Calculated properties

thermal ALD of ZrAl3 on Al-terminated D023-ZrAl3(110) from ZrI4, then AlI3, then H2, doses: 10 Pa for 2 s then 100 Pa for 10 s then 100 Pa for 10 s, with 5 s purges by a mean-field microkinetic model on r2SCAN+rVV10//rev-vdW-DF2 (worse than guessing on published processes) (remark: this model missed its lab check; saturation is unsure, as dense layers rebuild the surface; no growth of ZrAl3; that may be false, as this functional puts deposition too far uphill) → net per-cycle Al growth at 100 °C -0.0076 atoms/nm², net per-cycle Zr growth at 100 °C 0.00 atoms/nm², net per-cycle Al growth at 200 °C -0.0058 atoms/nm², net per-cycle Zr growth at 200 °C 0.00 atoms/nm², net per-cycle Al growth at 300 °C 0.00 atoms/nm², net per-cycle Zr growth at 300 °C 0.00 atoms/nm²
IrAl film growth from [Ir(acac)3]–AlI<sub>3</sub>–H<sub>2</sub> thermal ALD cycles on IrAl(110) terminated by both aluminum and iridium, doses: 10 Pa for 2 s then 100 Pa for 10 s then 100 Pa for 10 s, with 5 s purges, acac: acetylacetonate by a mean-field microkinetic model on optB88-vdW//rev-vdW-DF2 (worse than guessing on published processes) (remark: this model missed its lab check; the model has no sink for the precursor's carbon, so any that stays limits growth; no growth of IrAl, with solid Al2O3 favoured; that may be false, as this functional puts deposition too far uphill) → net per-cycle Al growth at 200 °C 0.0065 atoms/nm², net per-cycle Ir growth at 200 °C 0.0065 atoms/nm²